Compound	Symmetry	Functional	Lowest q = 0 optical phonon frequency ν_opt (minus sign if imaginary) [cm⁻¹]
zinc indium aluminum sulfide ZnInAlS₄	#82	DFT-HSE06	90.89
ordered Sr₀.₅Ca₀.₅O	#123	DFT-HSE06	149.0